Calculated properties

hybrid DFT (HSE06) gives the point defect Mg_Al in AlGa₂P₂As (#156) (1 in 4) (remark: doubtful) a total magnetic moment per cell of 0.000 Bohr magnetons and a largest local spin magnetic moment μ_spin of 0.000 Bohr magnetons.
hybrid DFT (HSE06) predicts that Bi substituting for Ti in HfZr2TiO8 (Pm) (1 in 4) (remark: doubtful) has a total magnetic moment per cell of 1 Bohr magnetons.